DFT results

According to RPBE on rescaled rev-vdW-DF2 geometries, outward diffusion of P at the Si/Ti-terminated C54-TiSi2(131) surface (axes a < b < c, 1.4 P atoms/nm², from its most stable site 2.15 to 4.3 Å deep to that up to 2.15 Å deep) (remark: not checked against measurements; metastable, as a structure with a displaced host atom lies over 1 eV lower; the saddle leads to a state with a displaced host atom; not the effective barrier, as the route passes a lower minimum that would trap the atom) has a saddle-point energy relative to the initial site, ZPE not included of 0.06 eV.
According to PBEsol on r2SCAN geometries, an added Zn atom in a-Ru70Ta30 (initially placed in the largest voids and relaxed, averaged over sites) (remark: the same calculation in r2SCAN missed its lab check; a learned potential made the glass; some hops end in hardly any well; other atoms move most in some hops; single hops understate the barrier to diffusion) has an energy barrier of the most facile single hop of 1.44 eV.
According to r²SCAN, the point defect Sb_Zn in zinc telluride [F-43m] (M_tot = 0 μ_B at q = +1, M_tot = 1 μ_B at q = 0) has a configuration-coordinate difference ΔQ between the q = +1 and q = 0 equilibrium geometries of 11.12 amu^½ Å and a maximum atomic displacement between charge states +1 and 0 of 0.84 Å.
According to r2SCAN+rVV10, polar orthorhombic (Pca21) ZrO2 with Ce on 6.25% of the cation sites (Zr30Ce2O64 SQS (one configuration), (001) film strained biaxially by +2%, collective polarization reversal with role reversal of polar and spacer layers) (remark: not checked against measurements; the band's highest image may be no saddle) has an energy barrier for polarization reversal of 30.9 meV per formula unit.
At the HSE level, the point defect Mg_La in A-lanthanum sesquioxide shows a nearest-neighbour Mg–O distance, charge state +2 of 1.97 Å, an off-center distance of the Mg dopant, charge state +2 of 0.51 Å, a nearest-neighbour Mg–O distance, charge state +1 of 1.98 Å, an off-center distance of the Mg dopant, charge state +1 of 0.50 Å, a nearest-neighbour Mg–O distance, charge state -1 of 2.02 Å and an off-center distance of the Mg dopant, charge state -1 of 0.67 Å.
According to ωB97M-V//ωB97X-D3(BJ), gaseous CrO2Et2 (name: diethyldioxochromium) (remark: not checked against measurements; the double hybrid and the other functionals disagree) has a vertical IE of 10.21 eV.
At the r²SCAN level, a Ga atom (bonded to 5 O; to 6 O without the defect; 2.16 Å from the defect) at an O vacancy holding two H (charge 0; as two H on metals; the missing O was bonded to 3 In and 1 Ga; nearest metals In at 2.1 Å, Ga at 2.2 Å, In at 2.3 Å, In at 2.4 Å and In at 3.3 Å) in amorphous In-Ga-O with In:Ga = 3:1 (remark: such values missed their lab check; a learned potential made the glass) shows a ⁷¹Ga C_Q of -16.5 MHz and an asymmetry parameter η of the electric field gradient tensor of 0.79.
According to PBEsol ΔSCF on r2SCAN+rVV10 geometries, a Cl atom (bonded to Ta, and to Ti of the surface) of intact adsorbed TaCl5 on TiN(111), with a full layer of O in the places of the next N, and H on one O in three (coverage 1.08 per nm²) (remark: its lab check passed, but had no case like this; an idealized termination; a bond of the surface opens) has a Cl 2p3/2 core-level binding energy (CLBE, Fermi-level reference, aligned to one measured peak) of 199.53 eV.
According to r²SCAN, a self-supporting film (orientation (111), thickness 0.71 nm) of metallic silver [Fm-3m] (3 layers of atoms, upper face decorated with ordered oxygen adatoms (6.9 nm⁻²), J ∥ [10-1], T = 300 K) (remark: not checked against measurements; magnetic here, unlike the bulk, perhaps spuriously) has a conductance per unit width in the ballistic limit (Fermi energy shifted by -0.2 eV) of 4.33 G₀/nm, a conductance per unit width in the ballistic limit (Fermi energy shifted by -0.1 eV) of 4.65 G₀/nm, a conductance per unit width in the ballistic limit (Fermi energy shifted by +0.1 eV) of 4.62 G₀/nm and a conductance per unit width in the ballistic limit (Fermi energy shifted by +0.2 eV) of 5.01 G₀/nm.
According to r²SCAN, the point defect Li_i in orthorhombic lead(II) zirconate (remark: this charge state isn't settled) has a QTAIM charge of the Li atom with the defect in the -1 charge state of 0.87 e.
According to HSE, C_O–La_Hf in hafnium zirconate [Pc] (chemically ordered alloy, most stable configuration at every charge state) (remark: the pair may not be bound; its two charges lie on unlike sites or axes; not checked against measurements) has a Fermi level above E_V at which the stable charge state changes between -1 and -3, for a hydrostatic volume change of -1.5% of 3.842 eV, a Fermi level above E_V at which the stable charge state changes between -1 and -3, for a hydrostatic volume change of +1.5% of 3.678 eV, an ε(-1/-3) − E_VBM at -2% biaxial (001) strain of 3.978 eV, an ε(-1/-3) − E_VBM at +2% biaxial (001) strain of 3.552 eV, a thermodynamic transition level ε(-1/-3) relative to the valence band maximum, uniaxial stress along [100] giving -1% strain of 3.740 eV and a thermodynamic transition level ε(-1/-3) relative to the valence band maximum, uniaxial stress along [100] giving +1% strain of 3.773 eV.
According to HSE, Mg on Ga's site next to Mg on Ga's site in beta-Ga2O3 [C2/m] (charge +1, spin 3/2, on the Ga site with 6 O at a mean 2.00 Å and the Ga site with 6 O at a mean 2.00 Å, about C1 symmetry, nucleus: Mg with 6 O at 2.01 to 2.15 Å, part of the defect, 3.58 Å from the atom with the most spin) (remark: the isotropic part lacks core polarization) has an isotropic part of the ²⁵Mg hyperfine tensor of 0.59 MHz and a ²⁵Mg axial hyperfine parameter b (A∥ = a + 2b) of -0.07 MHz.
At the DD-r2SCAN level, Ti on Si's site next to interstitial O in 4H-SiC [P63mc] (in its lowest form at each charge) (remark: not checked against measurements) shows a V_rel (q = +1, E_F = VBM) of 14.2 Å³, a relaxation volume in charge state +1 with the Fermi level at the conduction band minimum of 14.7 Å³, a rate of change of the formation energy with equibiaxial tensile strain in (001), charge +1, Fermi level at the top of the valence band of -573 meV/%, a lowest slope of formation energy vs. tensile strain among defect orientations, uniaxial stress along [100], charge +1, Fermi level at the valence band maximum of -282 meV/% and a maximum strain derivative of the defect formation energy over orientations, uniaxial tension along [100], charge state +1, Fermi level at the VBM of -123 meV/%.
At the GGA-PBEsol level, polar orthorhombic (Pca21) ZrO2 with Y on 6.25% of the cation sites and Nb on 6.25% of the cation sites (clamped to the polar phase's (001) plane at +2% biaxial strain, in its own lowest orientation, one quasi-random Zr28Y2Nb2O64 cell) (remark: not checked against measurements) shows a shortest edge length of the pseudo-cubic unit cell of 4.997 Å, a second-longest pseudocubic lattice parameter of 5.160 Å and a longest pseudocubic lattice parameter of 5.367 Å.
At the DD-PBE0 on HSE06 geometries level, B_Ga–Ga_As in zinc-blende gallium monoarsenide (charge state +1, total spin 1/2, point group approx. Cs) (remark: probably depends on the cell's size) shows a total spin population on the As atoms of 0.43 electrons, a total spin population on the B atoms of 0.00 electrons and a total spin population on the Ga atoms of 0.57 electrons.
At the optB86b-vdW on r2SCAN geometries level, vacancy-mediated migration of Ga in Nb4N3 [I4/mmm] (Nb-substitutional, in a pair with V_Nb, rich limits at Δμ_i = 0 or zero vacancy formation energy, whichever is reached first, without other compounds) (remark: the same calculation in r2SCAN missed its lab check; diffusion in real samples may be far faster) shows a diffusion activation energy at the equilibrium vacancy concentration under Nb-rich conditions of 5.22 eV and a diffusion activation energy at the equilibrium vacancy concentration under N-rich conditions of 3.21 eV.
At the RPBE level, boundary diffusion of W in fcc Ir along the Σ11 (113)[1-10] symmetric tilt boundary (remark: the same calculation in r2SCAN missed its lab check) shows a segregation energy, E_seg, with respect to the most stable bulk site in Ir (negative for attraction) of -0.05 eV.
At the r2SCAN ΔSCF on r2SCAN+rVV10 geometries level, a Cl atom (in ClH2NOV; bonded to V) of the adsorbed product of the step O-VOCl2* + NH3 → O-VOCl(NH2)* + HCl (earlier: VOCl3 binds at O-H and loses Cl as HCl) on α-cristobalite SiO2(101) with 4.9 single silanols per nm² (coverage 0.61 per nm²) (remark: not checked against measurements; the product may have lower forms) shows an E_B(Cl 2p3/2) − E_B(Cl 2p3/2, Cl bonded to V in VOCl3 gas) of -1.29 eV, a Cl 2p3/2 CLS in the initial-state approximation, relative to Cl bonded to V in isolated VOCl3 molecules of -0.77 eV and a Cl 2p3/2 BE shift due to final-state effects, referenced to Cl bound to V in VOCl3 vapor of -0.52 eV.
According to r²SCAN, a Ga atom (bonded to 4 O; 3.97 Å from the defect) at interstitial H (charge -1; as a hydroxyl; nearest metals Ga at 2.3 Å, Ga at 2.5 Å, In at 2.5 Å, Ga at 2.9 Å and In at 3.0 Å) in amorphous In-Ga-O with In:Ga = 1:2 (remark: not checked against measurements; a learned potential made the glass; metals trap two of the electrons, and in HSE06 such forms are almost never as stable as charge +1; includes a lasting rearrangement of the glass; without the cell's charged background, about 0.2 eV higher per unit of positive charge; with the core hole its sign may differ) has a Ga 1s binding energy shift without final-state effects, relative to the Ga average in the defect-free film of -0.04 eV and a Ga 1s binding energy shift without final-state effects, relative to the same atom in the absence of the defect of -0.22 eV.
According to RPBE on rescaled r2SCAN geometries, interstitial S in Ta2N [P-31m] (S takes a site of N and pushes that atom out, under 1 bar each of H2S and H2, if no compound forms) (remark: not checked against measurements; the lowest interstitial has a host atom off its site, which may take a high barrier to reach; in the undisturbed crystal it would dissolve less, bind to vacancies more strongly and perhaps move faster) has a log₁₀ c_eq (dissolved S atoms per host atom, T = 100 °C) of -46.6, a log₁₀ c_eq (dissolved S atoms per host atom, T = 400 °C) of -27.3 and a log₁₀ c_eq (dissolved S atoms per host atom, T = 800 °C) of -18.2.
According to r2SCAN on HSE06 geometries, Be_C–N_C in diamond (carbon) (charge +1, spin 1, about C3v symmetry, nucleus: N with 3 C at 1.51 Å and 1 Be at 1.59 Å, part of the defect, 2.75 Å from the atom with the most spin) has a C_Q(¹⁴N) of -5.10 MHz and a spin-up minus spin-down electron count in the atom's Voronoi cell of 0.008 electrons.
According to r²SCAN, an extra cobalt atom in amorphous SiOₓ where x = 1.75 (charge state +3, E_F at midgap, averaged over the lowest-energy site of each cell) (remark: not checked against measurements; the glass is a bond-switching model; charge or spin leaves the guest in some cells) has a heat of solution relative to bulk Co of 8.62 eV and a formation energy with μ_Co set to the energy of an isolated Co atom of 4.00 eV.
According to r2SCAN+rVV10, the band of the symmetric N-H stretch of NH2 bonded to Si (one mode per cell) at the reacting site after the step N-H* + Hf(NMe2)4 → N-Hf(NMe2)3* + HNMe2 on β-Si3N4(0001) with NH2 and NH coverages of 6.0 and 6.0 nm⁻² (in-plane cell area of 1.5 nm²) (remark: such values missed their lab check in r2SCAN+rVV10; the product may have lower forms) has an ω_harm of 3483 cm⁻¹, an anharmonic frequency (Morse estimate) of 3324 cm⁻¹ and an ω_harm (D in place of H) of 2519 cm⁻¹.
According to r2SCAN+rVV10, V adatom on free-standing O-doped 1H-MoTe2 monolayer (one upper-face Te replaced by O) (remark: not checked against measurements) has a barrier to cross the sheet from its most stable binding site of 2.52 eV.
According to r2SCAN on r2SCAN+rVV10 geometries, a free-standing (111) film of 6 cation layers cut from monoclinic (P21/c) Hf0.5Zr0.5O2 (Hf and Zr in alternate planes, bare, doped with 1 Sr for Hf and 1 O vacancy per 49 Å² cell, dopants in the second cation layer) (remark: the same calculation in r2SCAN+rVV10 missed its lab check) has an E_seg relative to the middle of the film (negative means favorable) of -1.290 eV per Sr.
At the r2SCAN-D4//ωB97X-D3(BJ) level, the product complex of the gas-phase ligand exchange Rh(CH2CHCH2)3 + GeH4 → RhH(CH2CHCH2)2 + GeH3CH2CHCH2 (singlet) (remark: not checked against measurements) shows an enthalpy at 298 K with respect to the infinitely separated reactants of -7.1 kJ mol⁻¹.
According to r²SCAN, an O atom (bonded to 3 In and 1 Zn; 3.40 Å from the defect) at interstitial H (charge -1; as a hydroxyl; nearest metals Zn at 2.3 Å, Zn at 2.4 Å, Zn at 2.7 Å, In at 2.7 Å and In at 3.0 Å) in amorphous In-Zn-O with In:Zn = 2:1 (remark: such values missed their lab check; a learned potential made the glass; it may ionize in a larger cell; metals trap two of the electrons, and in HSE06 such forms are almost never as stable as charge +1) has a ¹⁷O quadrupole coupling constant (C_Q) of -1.52 MHz and an asymmetry parameter η of the electric field gradient tensor of 0.76.
According to transition-state theory on PBEsol with r2SCAN+rVV10's prefactor, one Zn adatom on the clean monoclinic HfO2(-111) surface (remark: the same calculation in r2SCAN+rVV10 missed its lab check on barriers) has a k_hop per path along the easiest direction (T = 25 °C) of 8e+08 s⁻¹, a k_hop per path along the easiest direction (T = 100 °C) of 6.5e+09 s⁻¹, a k_hop per path along the easiest direction (T = 250 °C) of 7.1e+10 s⁻¹ and a k_hop per path along the easiest direction (T = 400 °C) of 2.7e+11 s⁻¹.
According to r2SCAN-D4/SMD//B3LYP-D4, aqueous Ge-Si oxidation by CH3CO3H (SiGe cluster model: GeH(SiH3)2-SiH3) (+3 explicit H₂O, c(etchant) = 1 mol/L, stepwise oxidation, alternative to the most favorable path found) (remark: this method missed its lab check; rough, as a constrained structure stands in for a saddle; ωB97M-V's barriers for Ge and SiGe are far above those from measured etch rates) has a free energy of activation ΔG_act (25 °C, max. rise from reactants or any prior minimum) of 75.3 kJ mol⁻¹.
At the r2SCAN+rVV10//rev-vdW-DF2 level, adsorbed SiCl3I on Co/Si-terminated CoSi2(110) (remark: the same calculation in rev-vdW-DF2 missed its lab check) shows a surface binding energy of the adsorbate, E_b (negative if bound) of -0.81 eV and an E_f (vs. HCl(g), SiH4(g), HI(g), H2(g)) of -3.95 eV.
According to B3LYP-D4/C-PCM with no outer waters, aqueous [Cu(C2H6O2)(H2O)2]⁺ (distorted T-shaped, singlet, ligand bound by 1 alcohol OH, protonated at alcohol O and coordinated alcohol O; ligand, in any protonation state: ethylene glycol) has a harmonic frequency of the highest-energy normal mode of 3815 cm⁻¹.
According to r²SCAN, a Zn atom (bonded to 4 O at 1.94 to 2.01 Å) (the higher in coupling of 2 such) in amorphous In-Zn-O with In:Zn = 1:2 (melt-quench model no. 7, without defects) (remark: such values missed their lab check; a learned potential made the glass) has a QCC C_Q for Zn-67 of -15.0 MHz and an asymmetry parameter η of the electric field gradient tensor of 0.41.